GaAlAs2 in the P-4m2 structure with 12.5% Zn occupancy of the Ga sublattice (1.4×10²¹ cm⁻³) (periodically doped ordered alloy, neutral impurities, r2SCAN cell parameters from before doping) was studied in r2SCAN (remark: the same calculation in HSE06 missed its lab check), where its SOC-induced change in optical effective mass (undoped host, rigid bands, same hole concentration) equals 19 %.
Within PBEsol ΔSCF on r2SCAN+rVV10 geometries, an F atom (bonded to 2 Hf of the surface) of reacted NF3 (split into NO (with O from the slab, on O) and 3 × F (on Hf)) on hydroxylated monoclinic HfO2(001), with 7.6 bridging OH per nm² (coverage 0.95 per nm²) (remark: not checked against measurements; other products may be lower) is found to have an EB(F 1s) − EB(F 1s, F bonded to N in NF3 gas) of -4.89 eV.
An O atom (neighbours Ga at 2.00 Å (which has 4 O), In at 2.15 Å (5 O), In at 2.24 Å (6 O), In at 2.39 Å (6 O); 2.19 Å from the defect) at an O vacancy (charge +2; the missing O was bonded to 1 In and 3 Ga; nearest metals Ga at 2.2 Å, Ga at 2.3 Å, Ga at 2.3 Å, In at 2.7 Å and Ga at 3.0 Å) in a-In-Ga-O (cation ratio In:Ga = 1:1) was studied in r2SCAN (remark: not checked against measurements; a learned potential made the glass; without the cell's charged background, about 0.2 eV higher per unit of positive charge; with the core hole its sign may differ), where its O 1s binding energy shift in the initial-state approximation, relative to the O mean in the pristine film equals 0.53 eV and its O 1s BE shift (initial state only, same atom, defective minus pristine) equals 0.84 eV.
Ni solute at the Σ9 (114)[1-10] STGB in fcc Rh (substitutional solute on the Rh site, 3.26 atoms nm⁻²) was studied in PBEsol (remark: the functionals differ on the solute's moment), where its m_Ni, magnetic moment of the Ni solute equals 0.06 μB.